DFT results

Crystal & Symmetry & System & Functional & Work function [eV] & lab value \\
\hline
LaCuGa3 & I4mm & (101) surface, ending in La over Ga and Ga & DFT-r2SCAN & 2.31 & - \\
(100)-oriented PdErP surface & Pnma & Er-terminated, with Pd beneath & DFT-r2SCAN & 2.73 & - \\
(10-10)-oriented MAX-phase GaV₂C surface & - & terminated by half a plane of C, with V₂Ga beneath & DFT-r2SCAN & 4.75 & - \\
(011)-oriented BaP₁₀ surface & Cmc2₁ & terminated by 2 P, with P beneath & DFT-r2SCAN & 5.31 & - \\
(100)-oriented beta-Mg₂₄Y₅ surface & - & terminated by 2 Mg, with 4 Mg beneath & DFT-r2SCAN & 3.38 & - \\
BaAu5 & P6/mmm & (0001) surface, ending in 3 Au over BaAu2 & DFT-r2SCAN & 4.67 & - \\
(100)-oriented Au₃BaGe surface & P4/nmm & terminated by half a plane of Au, with BaAuGe beneath & DFT-r2SCAN & 3.85 & - \\
(11-21)-oriented InCuLu surface & P-62m & terminated by 2 Cu, with 2 Lu beneath & DFT-r2SCAN & 3.68 & - \\
Co & Fm-3m & (100) surface, ending in Co over Co & DFT-r2SCAN & 4.37 & Co (fcc, Fm-3m): work function = 5 eV \\
(001)-oriented Pt₃NiY₂Ge₄ surface & P-4m2 & Y-terminated, with Ge beneath & DFT-r2SCAN & 2.58 & - \\
(0001)-oriented Ir₃MnLa₂ surface & R-3m & Mn-terminated, with La beneath & DFT-r2SCAN & 3.16 & - \\
(100)-oriented AuAg₃Y₄ surface & P4/mmm & terminated by 4 Y, with Ag₃Au beneath & DFT-r2SCAN & 3.34 & - \\
(010)-oriented PdNiSi₂ surface & Pmc2₁ & Pd-terminated, with Si beneath & DFT-r2SCAN & 4.30 & - \\
(101)-oriented ZnHf₂ surface & I4/mmm & Hf-terminated, with Hf beneath & DFT-r2SCAN & 3.70 & - \\
Zr3Ru4In & R-3m & (10-11) surface, ending in half a plane of In over Ru & DFT-r2SCAN & 3.85 & - \\
(010)-oriented In₄AuEu surface & Cmcm & terminated by half a plane of In, with In beneath & DFT-r2SCAN & 4.11 & - \\
(103)-oriented Rh₂LaSi₂N surface & I4/mmm & N-terminated, with Rh beneath & DFT-r2SCAN & 4.40 & - \\
(0001)-oriented Ir₃La surface & R-3m & terminated by half a plane of Ir, with La beneath & DFT-r2SCAN & 2.68 & - \\
(101)-oriented PdBaSi₃ surface & I4mm & Ba-terminated, with Si and Si beneath & DFT-r2SCAN & 1.70 & - \\
(0001)-oriented δ-Sb₂Te surface & - & Te-terminated, with Sb beneath & r2SCAN+rVV10 & 4.48 & - \\
(001)-oriented NiNbB₂ surface & Pnma & B-terminated, with Nb beneath & DFT-r2SCAN & 4.70 & - \\
(010)-oriented Mn₅Si surface & Cmmm & terminated by 2 Mn, with 2 Mn and Si beneath & DFT-r2SCAN & 3.97 & - \\
(001)-oriented NbTi₅C₅ surface & C2/m & terminated by half a plane of Ti, with TiC beneath & DFT-r2SCAN & 3.11 & - \\
V8N & P42/mnm & (110) surface, ending in V over 2 V & DFT-r2SCAN & 3.65 & - \\
Zr2SbP & P63/mmc & (0001) surface, ending in half a plane of Sb over Zr & DFT-r2SCAN & 5.20 & - \\
(001)-oriented Cu₂DyGe₂ surface & I4/mmm & Ge-terminated, with 2 Cu beneath & DFT-r2SCAN & 4.74 & - \\
(001)-oriented Zn₅PtZr surface & P4/mmm & terminated by half a plane of Pt, with 2 Zn beneath & DFT-r2SCAN & 4.15 & - \\
(001)-oriented Ni₂Sc₃Si₃ surface & Cmcm & ScSi-terminated, with Sc beneath & DFT-r2SCAN & 3.62 & - \\
(100)-oriented CsCl-type HgLi surface & - & Li-terminated, with Hg beneath & DFT-r2SCAN & 2.83 & - \\
(010)-oriented Sn₄NiLu surface & Cmmm & terminated by half a plane of Sn, with Lu beneath & DFT-r2SCAN & 4.27 & - \\
(100)-oriented Au₄HfY surface & P4/mmm & terminated by half a plane of YAu₂, with HfAu₂ beneath & DFT-r2SCAN & 3.47 & - \\
(001)-oriented Ga₂NiTm surface & Cmcm & Ga-terminated, with TmNi beneath & DFT-r2SCAN & 4.31 & - \\